La4NP2Bi (Cmcm) / GGA-PBEsol / energy of formation: -1.4 eV/atom
Ca1 Ga3 Rh1(1 0 0) (I4mm), 12.6 Å film / optB88-vdW (remark: doubtful: the cell's symmetry or starting geometry may have kept it from a lower structure) / density of states within about 0.2 eV of the Fermi level: 0.545 states/eV per atom
Al2BNAsP (Cm) / HSE / lattice constant a: 11.29 Å / lattice constant b: 3.427 Å / lattice constant c: 4.941 Å / density: 3.533 g/cm³ / mean distance to the nearest neighbour: 1.860 Å / mean distance from P to its nearest neighbour: 2.032 Å
rhombohedral Ni3Se2 (R32), (10-10) surface, 10.3 Å film / HSE / theoretical band gap: 0.0 eV
Au1 K3 Sn4 (Pmmn), antimony incorporated on the tin sublattice (site 2 of 2), 1 in 16 / HSE / theoretical gap between filled and empty levels: 0.000 eV
B1 Pd2 (Pnnm), copper incorporated on the palladium sublattice, 1 in 16 / r²SCAN / density of states within about 0.4 eV of the Fermi level: 0.252 states/eV per atom
gamma-CuTi-type TiAg, cadmium incorporated on the silver sublattice, 1 in 16 / r²SCAN / density of states within about 0.4 eV of the Fermi level: 0.548 states/eV per atom
Ti2ZnN, (10-10) film, about 13 Å thick, with Zr for the outermost Ti / HSE / work function: 3.7 eV
As6 Ga5 In3 P2 (P1), neutral copper interstitial, 32-atom cell, from the pure elements / GGA-PBEsol (remark: doubtful) / defect formation energy: 1.5 eV
CaY3Ag4 (P4/mmm), neutral Ca vacancy, 32-atom cell, from the pure elements / GGA-PBEsol / defect formation energy: 2.3 eV
Cr1 Si1 (P4/nmm) / r²SCAN / lattice constant a: 3.006 Å / lattice constant c: 5.119 Å / density: 5.750 g/cm³ / mean distance to the nearest neighbour: 2.423 Å / shortest distance between two atoms: 2.423 Å; vs measured: Cr1 Si1 (cubic, P213): density = 5.43 g/cm³ (theoretical density)
Mo1 S4 Te4 W3 (Cm), freestanding sheet, 2 layers / SOGGA / electron affinity: 3.8 eV
La1 P1 Pd1 (P6_3/mmc) / r2SCAN+SOC (remark: doubtful) / density of states within about 0.4 eV of the Fermi level: 0.297 states/eV per atom
F6 In2 Zr1(0 1 0) (C2/m), 11.6 Å film / GGA-PBEsol / ionization energy: 6.2 eV
Al1 Mg2 Na1 S4(1 0 0) (I-42m), 15.0 Å film / GGA-PBEsol / electron affinity: 3.9 eV
Ga2PSb (P1), neutral P-on-Ga antisite (site 5 of 6), 24-atom cell, from the pure elements / r²SCAN / defect formation energy: 2.3 eV